Calculated properties

According to a learned potential, on a structure that the potential relaxed and DFT didn't, CsSiAsTe (P63mc) has a volume of the MLFF-optimized structure without DFT optimization of 31.81 Å³ per atom, a ΔE_f with both energy and relaxation from an ML potential instead of DFT of -0.605 eV per atom and a ML-potential decomposition energy (negative if stable, structure relaxed by the potential and not by DFT) of 15 meV per atom.
According to r2SCAN, TlNi3ScHf3Te8 (Pm) has a bulk modulus B of 23 GPa.